PBEsol+DMFT gives a slab model of the (100) surface of ZrCoBC (film thickness ~10 Å, plane indexed on the ordered lattice, Mn replacing the outermost Co atoms) a largest long-lived d-shell local moment in the paramagnetic state of 3.088 μ_B and a largest instantaneous d-shell moment m_inst of 3.342 μ_B.
PBEsol+DMFT gives vanadium-site Ta (Ta_V) (6-fold site) in Mo2V2STe7 (P3m1) (1 out of 6) a largest long-lived d-shell local moment in the paramagnetic state of 1.026 μ_B and a largest instantaneous d-shell moment m_inst of 2.097 μ_B.
PBEsol+DMFT predicts that Sc2Fe3Ir (R-3m) has a largest long-lived d-shell local moment in the paramagnetic state of 1.086 μ_B and a largest instantaneous d-shell moment m_inst of 2.058 μ_B.
PBEsol+DMFT predicts that Cs2NaMnH6 (P-3m1) has a largest long-lived d-shell local moment in the paramagnetic state of 2.261 μ_B and a largest instantaneous d-shell moment m_inst of 2.536 μ_B.
PBEsol+DMFT predicts that Si-site vanadium (site 1 of 3) in Fe11Si5 (Pm-3m) (doped with 10% vanadium) has a largest long-lived d-shell local moment in the paramagnetic state of 2.338 μ_B and a largest instantaneous d-shell moment m_inst of 2.603 μ_B.
PBEsol+DMFT predicts that MnFeAl2 (I-4m2) has a largest long-lived d-shell local moment in the paramagnetic state of 2.703 μ_B and a largest instantaneous d-shell moment m_inst of 3.057 μ_B.
PBEsol+DMFT gives a neutral Cu antisite on the Mn site (CuMn) in MnCu3Te4 (P-43m) (simulation box of 32 atoms) a largest long-lived d-shell local moment in the paramagnetic state of 3.391 μ_B and a largest instantaneous d-shell moment m_inst of 3.596 μ_B.
PBEsol+DMFT predicts that titanium nitride (TiN) (Pm-3m) has a largest long-lived d-shell local moment in the paramagnetic state of 0.131 μ_B, a largest instantaneous d-shell moment m_inst of 1.437 μ_B and a quasiparticle mass enhancement factor m*/mb of 1.139.